Relaxed structures from a DFT study of these cases:
- an O vacancy near the interface of amorphous Al2O3 on amorphous In3GaZn2O8
- an O vacancy with added H near the interface of amorphous Al2O3 on amorphous In3GaZn2O8

They can include metastable forms and reference structures, such as a clean host or a free molecule. Learned potentials proposed many of the starting structures, and made any amorphous part.

A periodic cell (Al52Ga10HIn30O157Zn20, charge +3), relaxed in r2SCAN:
270
Lattice="11 0 0 0 11 0 0 0 26.1985" pbc="T T T"
O 0.332 10.011 0.226
O 7.535 9.413 0.283
In 8.225 3.47 0.392
O 5.432 7.058 0.394
In 2.544 3.684 0.61
Zn 3.625 0.284 0.743
Zn 6.927 0.199 0.772
Ga 5.7 5.216 0.985
O 9.177 5.155 0.976
O 6.01 3.183 1.119
In 3.438 7.39 1.141
In 9.408 9.081 1.098
O 1.307 7.683 1.2
O 3.836 5.153 1.407
In 0.065 5.976 1.425
Zn 0.061 2.377 1.629
O 9.195 2.201 1.69
O 3.281 9.629 1.73
O 3.31 1.998 1.872
Zn 1.346 9.69 1.961
O 1.03 3.942 2.283
O 5.861 0.089 2.406
O 9.445 7.443 2.405
O 0.878 0.749 2.572
O 8.867 10.504 2.575
O 6.493 5.657 2.688
Zn 8.428 5.703 2.689
In 5.343 2.1 2.763
O 4.011 7.216 3.17
Ga 2.36 1.517 3.436
Zn 4.133 5.14 3.393
Ga 10.33 0.073 3.53
Zn 8.901 2.723 3.504
In 4.316 9.468 3.535
O 0.578 6.48 3.639
O 0.232 9.405 3.614
O 7.179 1.97 3.9
O 9.437 4.508 4.005
Ga 10.199 7.707 4.099
In 7.286 10.704 4.114
O 3.617 0.397 4.248
O 4.713 3.485 4.206
O 6.158 8.942 4.248
In 0.646 4.411 4.332
Zn 2.341 7.089 4.252
In 6.374 6.883 4.528
O 10.068 1.513 4.61
O 2.664 5.264 4.819
O 1.795 2.549 4.86
O 8.516 7.12 4.99
O 2.968 8.705 5.152
Zn 1.189 9.444 5.326
O 8.88 10.18 5.531
In 6.377 2.872 5.604
O 6.837 4.983 5.671
O 10.833 8.093 5.89
Zn 4.372 0.533 6.007
O 6.431 0.545 5.996
In 8.949 5.046 6.03
In 3.216 3.809 6.09
O 5.179 6.93 6.273
Zn 1.215 1.517 6.449
O 0.088 4.803 6.359
In 9.143 1.052 6.458
O 4.605 2.38 6.656
O 8.203 2.993 6.768
In 8.848 8.428 6.763
O 1.342 10.61 6.794
Zn 0.39 6.571 7.045
In 3.883 8.282 7.038
Zn 5.854 5.458 7.305
O 10.702 1.686 7.6
O 9.353 6.493 7.635
O 4.35 10.331 7.57
O 2.159 2.821 7.654
O 1.771 7.811 7.829
O 7.177 8.82 7.941
In 6.44 10.839 8.02
O 4.201 4.707 8.132
Ga 0.902 9.519 8.169
O 8.348 0.609 8.403
In 4.014 2.591 8.719
In 7.816 2.818 8.849
O 10.157 9.289 8.838
In 0.421 3.056 8.906
O 5.964 1.77 9.024
O 6.857 4.89 8.961
Zn 8.687 5.659 9.229
O 4.365 8.044 9.152
O 9.567 3.936 9.636
Zn 2.329 7.604 9.733
In 3.89 10.148 9.723
In 6.552 8.104 9.76
O 1.778 9.763 9.792
O 3.289 1.129 10.012
In 9.36 0.132 10.14
In 4.865 5.271 10.054
O 6.003 10.105 10.232
O 1.835 3.717 10.303
Ga 10.127 8.14 10.345
O 8.505 7.221 10.445
O 10.865 1.507 10.492
O 0.54 7.015 10.502
Zn 1.524 0.556 10.662
O 8.073 1.804 10.855
O 4.649 3.348 10.857
Zn 6.098 1.971 11.032
O 3.225 6.392 10.988
O 6.018 6.607 11.219
In 1.392 5.377 11.502
Ga 2.991 2.877 11.606
O 9.843 9.533 11.604
In 9.511 3.041 11.701
O 3.594 9.522 11.944
Zn 7.835 6.391 12.177
Zn 5.511 10.375 12.175
O 2.149 1.406 12.349
In 4.462 7.568 12.295
O 10.827 4.434 12.51
O 7.919 4.436 12.574
O 5.734 1.142 12.708
O 2.738 4.295 12.783
O 6.072 8.754 12.938
O 10.046 1.644 13.36
Ga 9.843 8.876 13.372
O 8.535 7.552 13.616
In 2.341 9.398 13.619
Ga 0.917 1.497 13.661
O 0.527 8.244 13.843
O 3.331 7.401 14.004
Al 0.117 4.338 14.23
Zn 3.125 5.342 14.222
Al 7.923 4.269 14.282
Ga 5.917 1.361 14.479
O 1.195 10.921 14.553
In 7.042 8.761 14.697
O 0.964 2.924 14.783
O 1.12 5.634 14.773
O 9.294 9.918 14.828
O 7.592 2.582 14.927
O 9.527 4.672 14.982
In 9.392 1.038 15.247
O 7.194 5.555 15.305
Al 0.61 7.246 15.324
O 6.615 10.869 15.276
O 4.72 2.238 15.357
O 3.055 9.424 15.62
H 7.514 2.71 15.923
O 3.912 5.809 15.931
O 5.548 7.638 15.909
Al 3.599 7.706 15.941
Al 8.879 6.061 15.979
O 9.971 7.457 16.07
Al 5.662 5.793 16.34
Al 1.811 10.542 16.276
O 2.781 3.67 16.533
O 1.89 7.167 16.504
Al 1.239 2.721 16.594
Al 9.533 9.277 16.572
O 10.421 2.16 16.713
Al 2.17 5.332 16.768
O 7.733 8.824 16.779
O 2.014 1.166 16.87
Al 4.35 2.966 16.862
O 0.256 9.772 16.941
O 8.601 0.141 17.07
Al 6.806 10.675 17.051
O 5.681 4.156 17.155
O 0.525 4.405 17.185
Al 9.841 3.698 17.434
O 8.055 2.909 17.541
O 8.838 5.204 17.501
O 5.406 9.759 17.51
Al 6.209 8.11 17.6
O 6.569 6.331 17.911
Al 7.218 4.456 18.035
O 3.961 7.747 17.974
O 2.534 10.238 18.159
Al 8.232 1.372 18.349
O 4.196 1.99 18.33
O 2.511 5.393 18.526
Al 4.019 9.431 18.477
O 6.593 0.782 18.552
Al 2.545 1.152 18.689
Al 0.824 9.613 18.685
O 1.394 2.593 18.848
Al 2.786 6.998 19.114
O 10.053 3.44 19.217
Al 1.149 4.405 19.157
O 10.11 9.072 19.218
O 1.358 8.023 19.283
O 6.704 8.383 19.301
O 0.006 5.719 19.513
O 0.75 0.204 19.584
O 9.309 0.944 19.625
Al 10.886 1.873 19.627
Al 7.183 6.702 19.715
Al 5.166 1.477 19.769
O 7.487 4.683 19.794
Al 10.641 7.415 19.946
Al 9.404 5.005 20.01
O 8.89 6.774 20.062
O 4.463 9.36 20.189
O 3.434 0.829 20.312
Al 9.432 10.292 20.292
Al 6.267 9.623 20.506
O 3.481 6.72 20.723
O 5.935 2.772 20.859
O 1.81 4.258 20.939
O 5.96 6.27 20.929
O 7.945 9.93 21.039
O 5.815 0.33 21.087
O 0.393 1.88 21.342
Al 6.131 4.522 21.296
Al 3.666 10.394 21.422
Al 0.846 0.161 21.5
O 1.971 9.814 21.536
O 9.823 4.596 21.671
Al 2.896 5.409 21.718
O 0.093 7.407 21.671
Al 4.872 7.404 21.822
O 10.325 10.353 21.786
Al 1.334 3.057 22.14
O 6.126 8.694 22.096
Al 6.552 1.608 22.193
O 4.337 4.471 22.233
Al 1.65 8.124 22.427
Al 0.068 5.73 22.571
O 8.18 2.242 22.67
O 3.509 8.356 22.669
Al 7.583 9.486 22.706
O 7.161 4.766 22.808
O 1.844 6.266 22.843
O 2.711 2.308 22.989
Al 8.803 4.035 23
O 4.028 10.93 23.16
O 0.964 0.345 23.446
O 0.629 4.022 23.373
O 7.036 0.025 23.506
Al 4.12 3.239 23.469
Al 10.424 9.945 23.487
O 5.574 2.243 23.608
O 5.063 6.638 23.597
O 8.97 8.834 23.556
Al 2.627 0.739 23.833
O 9.763 5.812 23.815
O 0.717 8.756 23.907
Al 6.485 5.747 24.136
Al 8.541 1.463 24.251
Al 4.079 7.971 24.273
Al 5.412 10.83 24.292
Al 9.2 7.3 24.482
O 9.81 0.277 24.613
O 9.333 3.28 24.618
O 7.474 7.07 24.825
O 5.334 9.131 24.845
Al 0.051 3.796 24.993
O 3.985 3.316 25.247
Al 0.53 0.546 25.377
O 2.767 7.939 25.392
O 2.359 0.473 25.512
Al 5.674 2.562 25.544
O 6.44 4.569 25.46
O 7.43 1.751 25.624
Al 0.975 8.339 25.66
O 5.174 0.743 25.803
O 10.228 7.692 25.849
Al 6.503 8.197 25.815
O 0.519 2.28 25.872
O 0.983 4.918 25.986

A periodic cell (Al52Ga10In30O157Zn20, charge +2), relaxed in HSE06:
269
Lattice="11 0 0 0 11 0 0 0 26.1985" pbc="T T T"
O 0.329 10.002 0.233
O 7.532 9.398 0.289
In 8.239 3.465 0.388
O 5.422 7.066 0.375
In 2.567 3.682 0.621
Zn 3.631 0.283 0.745
Zn 6.912 0.181 0.766
O 9.199 5.135 0.986
Ga 5.708 5.229 0.981
O 6.029 3.188 1.11
In 3.437 7.392 1.14
In 9.397 9.061 1.099
O 1.305 7.659 1.185
O 3.849 5.151 1.405
In 0.076 5.957 1.425
Zn 0.072 2.368 1.625
O 9.203 2.215 1.694
O 3.28 9.623 1.743
O 3.315 1.995 1.883
Zn 1.345 9.683 1.962
O 1.042 3.937 2.287
O 5.861 0.109 2.406
O 9.458 7.437 2.4
O 0.884 0.751 2.583
O 8.868 10.477 2.582
In 5.37 2.109 2.745
O 6.501 5.686 2.674
Zn 8.44 5.694 2.691
O 3.979 7.211 3.159
Zn 4.127 5.12 3.398
Ga 10.334 0.061 3.513
Ga 2.37 1.514 3.452
Zn 8.898 2.695 3.518
O 0.576 6.468 3.628
O 0.238 9.401 3.62
In 4.282 9.444 3.558
O 7.174 1.952 3.918
O 9.432 4.488 4.004
Ga 10.201 7.697 4.098
In 7.272 10.694 4.123
O 4.73 3.461 4.178
O 6.142 8.934 4.203
O 3.573 0.351 4.269
In 0.647 4.407 4.322
Zn 2.336 7.062 4.265
In 6.395 6.887 4.531
O 10.049 1.469 4.612
O 2.675 5.237 4.83
O 1.793 2.551 4.865
O 8.512 7.119 4.979
O 2.947 8.678 5.174
Zn 1.179 9.439 5.354
In 6.351 2.868 5.599
O 8.827 10.168 5.564
O 6.841 4.976 5.657
O 10.807 8.089 5.883
Zn 4.371 0.53 6.012
O 6.409 0.529 5.998
In 8.945 5.012 6.025
In 3.168 3.819 6.155
O 0.08 4.833 6.305
O 5.189 6.931 6.252
In 9.127 1.039 6.465
Zn 1.181 1.543 6.47
O 4.579 2.388 6.641
O 8.152 2.97 6.762
In 8.833 8.406 6.769
O 1.229 10.625 6.815
Zn 0.359 6.573 7.048
In 3.886 8.252 7.043
Zn 5.857 5.451 7.295
O 10.637 1.856 7.526
O 4.359 10.291 7.55
O 9.321 6.457 7.621
O 2.151 2.805 7.698
O 1.76 7.798 7.822
O 7.181 8.807 7.958
In 6.449 10.819 8.014
O 4.196 4.694 8.113
Ga 0.886 9.495 8.184
O 8.359 0.584 8.413
In 4.024 2.565 8.723
In 7.82 2.801 8.848
O 10.152 9.249 8.843
O 5.978 1.751 9.004
In 0.409 3.002 8.991
O 6.837 4.877 8.953
O 4.371 8.018 9.127
Zn 8.668 5.639 9.242
O 9.533 3.904 9.662
Zn 2.287 7.607 9.747
In 3.899 10.104 9.696
In 6.54 8.1 9.774
O 1.793 9.72 9.781
O 3.312 1.064 9.956
In 4.841 5.266 10.042
In 9.344 0.125 10.168
O 5.982 10.083 10.236
O 1.82 3.731 10.327
O 10.897 1.424 10.432
O 8.482 7.213 10.444
Ga 10.101 8.131 10.364
O 0.51 7.003 10.533
Zn 1.574 0.53 10.679
O 4.626 3.332 10.803
O 8.069 1.786 10.855
Zn 6.07 1.906 11.021
O 3.205 6.391 10.964
O 5.982 6.607 11.203
In 1.377 5.382 11.54
Ga 2.992 2.924 11.634
O 9.813 9.54 11.594
In 9.419 3.053 11.766
O 3.545 9.479 11.95
Zn 7.816 6.421 12.215
Zn 5.426 10.357 12.212
O 2.163 1.444 12.332
In 4.426 7.535 12.3
O 10.819 4.381 12.478
O 7.923 4.5 12.607
O 5.653 1.127 12.692
O 2.806 4.361 12.763
O 6.006 8.731 12.954
O 10.103 1.652 13.336
Ga 9.826 8.944 13.39
O 8.495 7.65 13.604
Ga 0.939 1.504 13.663
In 2.358 9.373 13.662
O 0.509 8.312 13.859
O 3.34 7.392 14.033
Al 0.077 4.329 14.202
Al 7.89 4.184 14.316
Zn 3.055 5.337 14.291
Ga 6.041 1.472 14.441
O 1.286 10.942 14.543
O 7.647 2.476 14.624
O 1.042 5.697 14.572
In 6.995 8.8 14.695
O 1.011 2.966 14.753
O 9.3 10.022 14.813
O 9.512 4.641 14.99
In 9.243 1.189 15.213
O 4.777 2.302 15.306
O 7.2 5.534 15.321
Al 0.582 7.234 15.288
O 6.562 10.876 15.265
O 3.021 9.382 15.677
O 5.553 7.636 15.937
O 3.928 5.802 15.98
Al 8.881 6.042 15.97
O 9.944 7.47 16.024
Al 3.587 7.676 15.977
Al 1.802 10.556 16.276
Al 5.691 5.799 16.365
O 2.81 3.67 16.547
O 1.859 7.075 16.474
Al 9.525 9.346 16.513
Al 1.246 2.737 16.553
O 10.435 2.191 16.667
O 2.031 1.186 16.849
Al 4.409 2.984 16.818
O 7.739 8.864 16.756
Al 2.224 5.311 16.869
O 0.252 9.784 16.948
Al 6.79 10.698 17.026
O 8.584 0.171 17.058
O 5.707 4.179 17.197
O 0.561 4.41 17.181
Al 9.856 3.691 17.45
O 8.876 5.218 17.513
O 5.412 9.752 17.523
Al 6.262 8.13 17.595
O 8.138 2.935 17.688
O 6.606 6.354 17.92
Al 7.263 4.449 18.039
O 3.897 7.751 17.98
O 2.528 10.285 18.182
O 4.253 2.002 18.284
Al 8.229 1.363 18.356
Al 4.004 9.432 18.463
O 6.593 0.767 18.573
Al 2.617 1.201 18.631
O 2.502 5.382 18.608
Al 0.811 9.626 18.688
O 1.429 2.566 18.869
O 10.191 3.495 19.245
Al 1.092 4.385 19.18
Al 2.765 7.006 19.152
O 10.107 9.076 19.24
O 1.362 8.055 19.306
O 6.714 8.388 19.306
O 0.014 5.767 19.524
O 0.682 0.161 19.639
O 9.315 0.985 19.635
Al 10.92 1.863 19.64
Al 5.199 1.493 19.741
Al 7.192 6.708 19.721
O 7.511 4.712 19.809
Al 9.422 5.041 20.015
Al 10.639 7.447 19.968
O 8.893 6.796 20.1
O 4.467 9.388 20.176
O 3.464 0.881 20.27
Al 9.466 10.329 20.29
Al 6.272 9.642 20.486
O 3.484 6.731 20.746
O 5.958 2.782 20.858
O 5.964 6.275 20.938
O 1.79 4.266 20.965
O 7.95 9.979 21.018
O 5.789 0.342 21.103
Al 6.159 4.533 21.292
O 0.41 1.869 21.363
Al 3.711 10.478 21.384
Al 0.841 0.149 21.516
O 2.026 9.864 21.58
O 9.833 4.608 21.674
Al 2.897 5.409 21.725
O 0.117 7.423 21.688
Al 4.879 7.414 21.832
O 10.32 10.348 21.812
O 6.138 8.71 22.078
Al 6.556 1.623 22.193
Al 1.338 3.055 22.154
O 4.334 4.468 22.246
Al 1.674 8.13 22.442
Al 0.082 5.733 22.568
O 8.184 2.253 22.68
O 3.512 8.331 22.696
Al 7.595 9.508 22.677
O 7.175 4.769 22.813
O 1.847 6.26 22.856
O 2.71 2.298 23.006
Al 8.822 4.049 23.008
O 4.041 10.941 23.155
O 0.625 4.016 23.384
O 7.046 0.035 23.5
O 0.951 0.343 23.474
Al 4.121 3.232 23.475
O 8.96 8.837 23.549
Al 10.42 9.94 23.504
O 5.58 2.246 23.611
O 5.087 6.645 23.605
Al 2.623 0.716 23.829
O 9.768 5.821 23.806
O 0.721 8.758 23.917
Al 6.499 5.746 24.137
Al 8.54 1.461 24.248
Al 4.091 7.964 24.288
Al 5.421 10.837 24.279
Al 9.204 7.306 24.468
O 9.8 0.271 24.623
O 9.342 3.285 24.625
O 7.486 7.066 24.83
O 5.343 9.139 24.838
Al 0.065 3.771 25
O 3.995 3.311 25.254
Al 0.535 0.53 25.372
O 2.775 7.943 25.404
O 2.366 0.454 25.51
Al 5.685 2.561 25.541
O 6.449 4.58 25.467
O 7.436 1.757 25.62
Al 0.974 8.339 25.665
O 5.186 0.74 25.798
O 10.221 7.704 25.839
Al 6.505 8.194 25.799
O 0.519 2.256 25.874
O 0.996 4.882 26.001

A periodic cell (Al52Ga10In30O157Zn20, charge +2), relaxed in HSE06:
269
Lattice="11 0 0 0 11 0 0 0 26.1985" pbc="T T T"
O 0.313 10.032 0.21
O 7.524 9.44 0.272
In 8.237 3.493 0.392
O 5.419 7.119 0.366
In 2.567 3.728 0.636
Zn 3.588 0.328 0.731
Zn 6.883 0.209 0.762
O 9.18 5.173 0.978
Ga 5.709 5.284 0.98
O 6.037 3.228 1.11
In 3.428 7.441 1.098
O 1.299 7.686 1.132
In 9.38 9.076 1.095
O 3.853 5.195 1.402
In 0.069 5.986 1.401
Zn 0.075 2.379 1.609
O 9.204 2.237 1.691
O 3.273 9.662 1.725
O 3.317 2.02 1.893
Zn 1.337 9.701 1.946
O 1.038 3.961 2.259
O 5.87 0.133 2.422
O 9.477 7.457 2.399
O 0.89 0.777 2.579
O 8.881 10.48 2.599
In 5.386 2.136 2.748
O 6.498 5.73 2.682
Zn 8.443 5.715 2.701
O 3.95 7.262 3.125
Zn 4.165 5.165 3.404
Ga 10.35 0.075 3.518
Ga 2.38 1.526 3.468
Zn 8.909 2.701 3.524
O 0.599 6.486 3.603
O 0.267 9.421 3.628
In 4.285 9.453 3.55
O 7.187 1.962 3.937
O 9.446 4.5 3.994
Ga 10.23 7.713 4.102
In 7.285 10.707 4.145
O 4.761 3.492 4.173
O 6.152 8.948 4.195
O 3.559 0.344 4.291
In 0.675 4.427 4.3
Zn 2.349 7.085 4.273
O 10.055 1.476 4.622
In 6.447 6.919 4.57
O 2.705 5.258 4.83
O 1.805 2.571 4.878
O 8.556 7.143 4.996
O 2.976 8.685 5.207
Zn 1.216 9.473 5.365
In 6.349 2.881 5.612
O 8.837 10.183 5.608
O 6.874 4.991 5.671
O 10.862 8.095 5.884
Zn 4.37 0.52 6.039
O 6.4 0.528 6.011
In 8.979 5.005 6.024
In 3.156 3.858 6.198
O 0.118 4.847 6.274
O 5.222 6.944 6.273
In 9.155 1.054 6.493
Zn 1.196 1.576 6.507
O 4.564 2.397 6.638
O 8.14 2.967 6.792
In 8.91 8.42 6.824
O 1.239 10.645 6.848
Zn 0.407 6.57 7.041
In 3.911 8.247 7.083
Zn 5.882 5.456 7.312
O 10.636 1.966 7.51
O 9.365 6.43 7.618
O 4.382 10.287 7.607
O 2.158 2.827 7.751
O 1.816 7.759 7.854
O 7.214 8.808 7.976
In 6.482 10.811 8.017
O 4.214 4.707 8.12
Ga 0.947 9.462 8.191
O 8.395 0.581 8.459
In 4.043 2.558 8.727
O 10.209 9.138 8.774
In 7.837 2.798 8.886
O 5.997 1.733 9.004
O 6.846 4.884 8.984
In 0.404 2.988 9.071
Zn 8.702 5.609 9.225
O 4.41 7.983 9.171
O 9.518 3.884 9.757
Zn 2.308 7.539 9.808
In 6.564 8.099 9.789
O 1.843 9.666 9.801
In 3.954 10.087 9.776
O 3.328 1.068 10.003
In 4.858 5.276 10.068
In 9.305 0.153 10.258
Ga 10.163 8.08 10.326
O 6.043 10.076 10.318
O 10.929 1.354 10.405
O 1.778 3.721 10.429
O 8.518 7.197 10.401
O 0.551 6.943 10.624
Zn 1.578 0.452 10.679
O 4.61 3.329 10.774
O 8.049 1.798 10.924
Zn 6.037 1.881 11.013
O 3.235 6.337 11.062
O 6.013 6.629 11.253
O 9.852 9.521 11.538
Ga 2.984 2.821 11.614
In 1.446 5.331 11.744
In 9.342 3.086 11.925
O 3.658 9.46 11.954
Zn 7.903 6.341 12.11
Zn 5.495 10.358 12.332
O 2.15 1.332 12.356
In 4.467 7.49 12.403
O 10.8 4.391 12.644
O 5.508 1.18 12.694
O 7.936 4.525 12.699
O 2.812 4.148 12.895
O 6.033 8.758 13.152
O 10.068 1.52 13.31
Ga 9.91 8.923 13.311
O 8.66 7.546 13.461
Ga 0.888 1.406 13.651
In 2.465 9.416 13.674
O 0.59 8.259 13.752
O 3.309 7.485 14.059
Ga 5.87 1.924 14.327
O 5.592 3.775 14.316
Al 7.367 4.15 14.321
Al 0.031 4.224 14.364
O 7.689 2.398 14.512
Zn 3.749 4.302 14.51
O 1.287 10.872 14.571
In 7.181 8.315 14.706
O 0.914 2.794 14.834
O 1.135 5.494 14.792
O 9.327 9.925 14.793
Al 0.737 7.161 15.13
In 9.173 1.137 15.226
O 9.532 4.428 15.307
O 7.249 5.64 15.43
O 5.258 0.932 15.657
O 3.085 9.386 15.725
O 3.967 5.779 15.929
O 10.112 7.298 15.883
Al 3.602 7.648 15.923
O 5.59 7.683 15.999
Al 8.953 5.95 16.054
O 2.843 3.604 16.325
Al 9.71 9.026 16.334
Al 1.838 10.495 16.291
Al 2.057 5.288 16.468
Al 5.683 5.889 16.459
O 1.876 7.101 16.462
Al 1.201 2.595 16.622
O 8.008 8.535 16.647
O 7.888 0.384 16.796
O 10.364 2.035 16.778
O 2.054 1.097 16.918
O 0.267 9.7 16.938
Al 6.087 0.351 17.008
O 0.567 4.328 17.152
Al 9.768 3.677 17.288
O 5.576 4.326 17.443
O 8.04 3.025 17.609
Al 6.487 8.274 17.571
O 5.476 9.806 17.557
Al 3.929 3.77 17.713
O 8.908 5.274 17.668
O 3.915 7.679 17.945
O 6.65 6.437 17.98
Al 7.244 4.527 18.119
Al 8.013 1.416 18.244
O 2.563 10.191 18.227
O 2.683 5.14 18.369
Al 4.044 9.331 18.457
O 6.301 1.109 18.644
O 3.968 2.319 18.647
Al 0.845 9.562 18.686
Al 2.478 1.093 18.751
O 1.35 2.546 18.754
Al 2.761 6.865 19.007
Al 1.049 4.322 19.069
O 10.127 3.482 19.157
O 1.372 7.94 19.22
O 6.812 8.497 19.31
O 10.165 9.065 19.274
O 9.23 0.89 19.395
O 0.734 0.206 19.518
Al 10.804 1.844 19.493
O 0.085 5.74 19.472
Al 7.221 6.789 19.726
Al 5.037 1.592 19.923
O 7.496 4.711 19.871
Al 9.428 5.028 19.916
Al 10.664 7.415 19.927
O 8.932 6.789 20.041
O 4.483 9.314 20.193
Al 9.399 10.31 20.233
O 3.372 0.747 20.37
Al 6.256 9.706 20.51
O 3.466 6.662 20.636
O 1.821 4.242 20.867
O 5.973 6.333 20.911
O 5.874 2.85 20.971
O 7.925 10.04 21.046
O 5.789 0.393 21.125
O 0.365 1.897 21.23
Al 6.179 4.592 21.307
Al 0.829 0.185 21.428
Al 3.599 10.268 21.449
O 1.878 9.768 21.472
O 9.819 4.633 21.614
Al 2.876 5.404 21.688
O 0.062 7.418 21.655
Al 4.857 7.454 21.743
O 10.285 10.433 21.734
Al 1.294 3.065 22.07
O 6.122 8.744 22.08
Al 6.543 1.654 22.223
O 4.311 4.53 22.282
Al 1.594 8.13 22.39
Al 0.042 5.747 22.521
O 3.49 8.412 22.577
O 8.162 2.312 22.676
Al 7.562 9.556 22.697
O 7.16 4.836 22.826
O 1.822 6.287 22.791
O 2.681 2.354 22.966
Al 8.814 4.123 22.989
O 3.978 10.929 23.153
O 0.599 4.032 23.321
O 0.954 0.374 23.374
Al 10.41 9.999 23.425
O 7.023 0.084 23.508
Al 4.094 3.269 23.477
O 8.957 8.886 23.516
O 5.527 2.233 23.64
O 5.043 6.722 23.557
Al 2.597 0.783 23.794
O 9.731 5.853 23.758
O 0.687 8.793 23.869
Al 6.444 5.812 24.129
Al 8.547 1.532 24.241
Al 4.069 8.062 24.209
Al 5.386 10.92 24.269
Al 9.182 7.349 24.432
O 9.809 0.323 24.567
O 9.338 3.332 24.608
O 7.458 7.127 24.794
O 5.324 9.203 24.809
Al 0.073 3.787 24.962
O 3.964 3.332 25.258
O 2.76 8.01 25.337
Al 0.513 0.554 25.351
O 2.336 0.491 25.469
O 6.399 4.637 25.454
O 7.428 1.804 25.608
Al 5.666 2.603 25.553
Al 0.952 8.379 25.624
O 5.168 0.78 25.819
O 0.494 2.275 25.846
O 10.2 7.733 25.807
Al 6.482 8.252 25.775
O 0.988 4.903 25.968
